Computed values

Ca₆La₆O₃(BO₃)₈ (P-62m) / r2SCAN, static, by perturbation theory / static powder d_eff 2.05 pm/V / maximum static SHG coefficient for parallel polarizations 2.97 pm/V
KH₂BrCl₂ (Imm2) / r2SCAN, static, by perturbation theory / static powder d_eff 1.63 pm/V / maximum static SHG coefficient for parallel polarizations 2.83 pm/V
HBO₂ (P2₁) / r2SCAN, static, by perturbation theory / static powder d_eff 1.06 pm/V / maximum static SHG coefficient for parallel polarizations 1.74 pm/V